Computed values

| formula | system | method | remark | result |
|---|---|---|---|---|
| gaseous Ti(NMe2)4(NHMe2) | - | PBE0-D3(BJ) | - | shortest Ti-N distance (centre to ligand) 1.889 Å; longest Ti-N distance (centre to ligand) 3.794 Å; intrinsic atomic orbital charge on the central Ti 1.33 e; Bader charge on the central Ti 2.12 e |
| gaseous RuF2(OH) | name: difluoro(hydroxo)ruthenium | binary-encounter-Bethe (BEB) theory on Hartree-Fock orbitals with an ωB97M-V threshold | not checked against measurements; Hartree-Fock's electronic state may differ from DFT's | electron-impact ionization rate coefficient (Maxwellian electrons, kT = 2 eV) 7.2e-17 m³/s; electron-impact ionization rate coefficient (Maxwellian electrons, kT = 3 eV) 7.2e-16 m³/s; electron-impact ionization rate coefficient (Maxwellian electrons, kT = 5 eV) 5.9e-15 m³/s; electron-impact ionization rate coefficient (Maxwellian electrons, kT = 10 eV) 3.9e-14 m³/s |
| the gas-phase reaction Ag(NEtMe) → AgH + MeN=CHMe | - | transition-state theory on PBE0-D3(BJ) | not checked against measurements | log10 of the high-pressure rate constant in s⁻¹ (200 °C) -3.1; log10 of the high-pressure rate constant in s⁻¹ (300 °C) -0.2; log10 of the high-pressure rate constant in s⁻¹ (400 °C) 1.9 |
| clean W(110) | C atom (bonded to 2 O and C, and to W of the surface) of intact adsorbed EtCOOH, adsorption density 0.88 nm⁻² | r2SCAN ΔSCF on r2SCAN+rVV10 geometries | not checked against measurements | core-level C 1s binding-energy shift (relative to C bonded to 2 O and C in gaseous EtCOOH, after adding the adsorbate-free surface's work function) -3.62 eV; initial-state part of the C 1s shift (relative to C bonded to 2 O and C in gaseous EtCOOH, after adding the adsorbate-free surface's work function) 0.19 eV; final-state (screening) part of the C 1s shift (relative to C bonded to 2 O and C in gaseous EtCOOH, after adding the adsorbate-free surface's work function) -3.81 eV |